| formula | space group | case | method | average outward displacement of the defect's nearest neighbors [Å] | displacement d$_{max}$ of the most displaced host atom [Å] |
|---|---|---|---|---|---|
| ordered InSe$_{0.75}$S$_{0.25}$ | P3m1 | neutral sulfur antisite on the selenium site (site 1 of 3), 32-atom simulation cell | PBE+D3(BJ) | -0.034 | 0.034 |
| Ni$_{2}$SiZn$_{3}$ | Fd$\bar{3}$m | neutral missing zinc atom, 24-atom simulation cell | GGA-PBE | -0.043 | 0.097 |
| LiNbO3-type lithium tantalate | - | neutral missing lithium atom, 40-atom simulation cell | GGA-PBEsol | 0.107 | 0.137 |
| Si6GeC5 | P31m | neutral Ge-on-C antisite (site 1 of 2), 36-atom cell | GGA-PBE | 0.295 | 0.328 |
| ordered Mg$_{0.5}$Zn$_{0.5}$O | P3m1 | neutral missing oxygen atom (site 6 of 6), 36-atom simulation cell | GGA-PBEsol | -0.132 | 0.176 |
| MoSe$_{2}$Te$_{2}$Ti | P3m1 | neutral tellurium antisite on the selenium site (next to 3 Mo), 24-atom simulation cell | rev-vdW-DF2 | 0.054 | 0.054 |
| ordered Ta$_{0.5}$Nb$_{0.5}$P | Pc | neutral missing tantalum atom, 32-atom simulation cell | GGA-PBEsol | -0.045 | 0.077 |
| Al$_{8}$Co$_{3}$ | C2/m | neutral missing aluminum atom (site 4 of 4), 33-atom simulation cell | LDA | -0.096 | 1.199 |
| Li$_{2}$O$_{6}$SbTa | R3 | neutral missing oxygen atom (site 2 of 2), 40-atom simulation cell | LDA | 0.046 | 0.424 |
| ordered ZnSe$_{0.5}$Te$_{0.5}$ | P3m1 | neutral selenium antisite on the zinc site (next to 1 Se and 3 Te), 36-atom simulation cell | GGA-PBE | 0.148 | 0.363 |
| ordered AlP$_{0.75}$As$_{0.25}$ | Cm | neutral missing aluminum atom (site 2 of 4), 32-atom simulation cell | GGA-PBEsol | -0.113 | 0.152 |
| Al$_{5}$GaP$_{6}$ | Pm | neutral missing phosphorus atom (site 6 of 6), 24-atom simulation cell | GGA-PBEsol | -0.156 | 0.417 |
| TiSiO4 | F-43m | neutral Si vacancy, 24-atom cell | GGA-PBEsol | -0.052 | 0.052 |
| MAX-phase CGaTi$_{2}$ | - | neutral missing carbon atom, 32-atom simulation cell | GGA-PBEsol | 0.056 | 0.057 |
| C$_{3}$Hf$_{2}$Zr | P$\bar{3}$m1 | neutral zirconium antisite on the hafnium site, 24-atom simulation cell | GGA-PBEsol | 0.013 | 0.013 |
| TaB (tantalum monoboride) | Fm$\bar{3}$m | neutral missing boron atom, 32-atom simulation cell | GGA-PBEsol | 0.051 | 0.051 |
| GaO$_{4}$TlZn | R3m | neutral thallium antisite on the gallium site, 28-atom simulation cell | GGA-PBE | 0.190 | 0.199 |
| ordered In$_{0.6}$Al$_{0.4}$As$_{0.8}$Sb$_{0.2}$ | Cm | neutral missing arsenic atom (site 2 of 4), 30-atom simulation cell | GGA-PBEsol | -0.432 | 0.640 |
| Al$_{2}$BiO$_{6}$Sc | R3 | neutral missing aluminum atom (site 2 of 2), 40-atom simulation cell | r²SCAN | 0.167 | 0.298 |
| IrNiSi$_{2}$ | Pmm2 | neutral missing iridium atom, 32-atom simulation cell | GGA-PBEsol | -0.060 | 0.108 |
| ScAuGe | P63mc | neutral Sc vacancy, 36-atom cell | r²SCAN | -0.050 | 0.157 |
| CuSbSr | P6$_{3}$/mmc | neutral missing antimony atom, 24-atom simulation cell | r²SCAN | 0.060 | 0.060 |
| Ga$_{2}$Ge$_{2}$ScZr | Amm2 | neutral scandium antisite on the germanium site (next to 4 Ga, 2 Ge, 4 Sc and 2 Zr), 36-atom simulation cell | r²SCAN | -0.002 | 0.203 |
| HfTiO4 | Cm | neutral O vacancy (next to 3 Ti), 36-atom cell | GGA-PBE | 0.193 | 0.241 |